Computed values

HSE06 (partly with r2SCAN force constants) + T-matrix and Boltzmann transport gives W incorporated on the Si sublattice (WSi) in 3C-silicon carbide (F4̄3m) (+2 charge state, 1 × 10²⁰ defects per cm³, excluding phonon scattering by free carriers) (remark: the same calculation in r2SCAN missed its lab check on dopants that give free carriers; from a small supercell, whose images affect the defect strongly) a lattice thermal conductivity at 300 K (with only the defect's mass change) of 181 W/(m K).

PBEsol (partly with r2SCAN force constants) + T-matrix and Boltzmann transport predicts that vanadium incorporated on the Al sublattice in 2H-aluminum nitride (defect charge +2, conc. 1E20 cm-3, w/o free-carrier scattering, directional avg.) (remark: the same calculation in r2SCAN missed its lab check on dopants that give free carriers) has a lattice thermal conductivity at 300 K (with only the defect's mass change) of 225 W/(m K).